Computed values

[DFT-HSE06] NaAlS2 (R-3m): computed band gap = 3.55 eV